Simulation summary

Calculations on KSrRhH$_{6}$ (potassium strontium rhodium hydride) (F$\bar{4}$3m, No. 216) with PET-OMat-S (machine-learned potential) (remark: without LO-TO splitting) yield a highest-frequency Γ mode without LO–TO splitting of 1852 cm-1. Calculations on In$_{2}$PSb (Ima2, No. 46) with DFT (PBEsol) (remark: without LO-TO splitting) yield a highest-frequency Γ mode without LO–TO splitting of 296 cm-1. With SevenNet-l3i5 (machine-learned potential), we obtain for AuCoS2 (P63/mmc) (remark: without LO-TO splitting) a highest-frequency Γ mode without LO–TO splitting of 451 cm-1. Calculations on BaIrRhCu (R3m) with PET-OMat-S (machine-learned potential) (remark: without LO-TO splitting) yield a highest-frequency Γ mode without LO–TO splitting of 203 cm-1. Calculations on Ca$_{2}$CuGe$_{2}$ (calcium copper germanide) (C2/m, No. 12) with DFT (r2SCAN) (remark: without LO-TO splitting) yield a highest-frequency Γ mode without LO–TO splitting of 236 cm-1. Calculations on BaInP (barium indium phosphide) (Pnma, No. 62) with DFT (PBEsol) (remark: without LO-TO splitting) yield a highest-frequency Γ mode without LO–TO splitting of 297 cm-1. Calculations on Ti$_{2}$Mo$_{2}$Ru intermetallic (I4/mmm, No. 139) with DFT (PBEsol) (remark: without LO-TO splitting) yield a highest-frequency Γ mode without LO–TO splitting of 336 cm-1. With PET-OMat-S (machine-learned potential), we obtain for MoCo2Al (P4/mmm) (remark: without LO-TO splitting) a highest-frequency Γ mode without LO–TO splitting of 345 cm-1. Calculations on Ti$_{3}$TaMo$_{8}$ intermetallic (Immm, No. 71) with PET-OMat-S (machine-learned potential) (remark: without LO-TO splitting) yield a highest-frequency Γ mode without LO–TO splitting of 257 cm-1. With PET-OMAD-S (machine-learned potential), we obtain for MgHgS2 (Cm) (remark: without LO-TO splitting) a highest-frequency Γ mode without LO–TO splitting of 340 cm-1. Calculations on Y$_{2}$Ga$_{3}$Al$_{3}$ intermetallic (R$\bar{3}$m, No. 166) with MACE-MPA-0 (machine-learned potential) (remark: without LO-TO splitting) yield a highest-frequency Γ mode without LO–TO splitting of 311 cm-1. Calculations on Pd$_{5}$AgZn$_{4}$ intermetallic (P4/mmm, No. 123) with MACE-MPA-0 (machine-learned potential) (remark: without LO-TO splitting) yield a highest-frequency Γ mode without LO–TO splitting of 181 cm-1. Calculations on ZrCoGe (zirconium cobalt germanide) (P4/nmm, No. 129) with vdW-DF2 (remark: without LO-TO splitting) yield a highest-frequency Γ mode without LO–TO splitting of 249 cm-1. With DFT (PBEsol), we obtain for NiAgCu$_{2}$In$_{2}$ intermetallic (P3m1, No. 156) (remark: without LO-TO splitting) a highest-frequency Γ mode without LO–TO splitting of 199 cm-1. With DFT (PBEsol), we obtain for Sc$_{4}$PS$_{4}$ (I4/m, No. 87) (remark: without LO-TO splitting) a highest-frequency Γ mode without LO–TO splitting of 358 cm-1. With DFT (PBEsol), we obtain for pseudobrookite-type Sc$_{2}$TiO$_{5}$ (remark: without LO-TO splitting) a highest-frequency Γ mode without LO–TO splitting of 763 cm-1.